formula & symmetry & case & theory & remark & result \\
\hline
ZrPt$_{8}$ & C2/m & - & GFN1-xTB (tight binding) & - & cell volume per atom 18 Å^3/atom \\
(10$\bar{1}$0)-oriented PdNiIn$_{3}$ surface & P$\bar{3}$m1 & 7.7 Å slab & r2SCAN & - & mean density of states in a window of roughly ±0.2 eV centred on E$_{F}$ 0.420 states/eV per atom \\
Y$_{3}$ScAl$_{4}$ & Im$\bar{3}$m & - & PBEsol & - & mean density of states in a window of roughly ±0.4 eV centred on E$_{F}$ 0.460 states/eV per atom; isotropic shear modulus μ (Hill approximation) 38.94 GPa; modulus of elasticity (Hill average) 98.70 GPa; highest zone-center phonon frequency of the computed cell 300.5 1/cm; enthalpy of mixing ΔH$_{mix}$ from the Pm$\bar{3}$m end members YAl and ScAl 25.09 meV/atom; Poisson's ratio (Hill) 0.267 \\
Y$_{3}$PdAg$_{2}$ & P$\bar{3}$m1 & Pt dopant on a Pd site (PtPd), substitution level 1/6 & optPBE-vdW & - & mean density of states in a window of roughly ±0.4 eV centred on E$_{F}$ 0.731 states/eV per atom \\
RuCoNi$_{2}$Al$_{4}$ & Pmm2 & - & PBEsol & - & a-axis lattice constant 2.973 Å; cell parameter along the b axis 4.023 Å; lattice parameter c 8.044 Å; mass density 6.649 g/cm^3; average distance from each atom to its closest neighbor 2.470 Å; average bond length from Ru to its 8 closest atoms 2.514 Å \\
(010)-oriented IrP$_{2}$ surface & P2$_{1}$/c & 14.5 Å slab & HSE06 & doubtful: it includes the strain energy of another functional's geometry & surface energy σ 2.0 J m⁻² \\
Ta$_{2}$Te$_{3}$ & - & S dopant on a Te site (STe) (site 1 of 3) in a sheet, substitution level 1/18 & HSE06 & - & mean density of states in a window of roughly ±0.4 eV centred on E$_{F}$ 0.193 states/eV per atom \\
HfRu2In & P4/mmm & - & PBEsol & - & mean density of states in a window of roughly ±0.4 eV centred on E$_{F}$ 0.689 states/eV per atom \\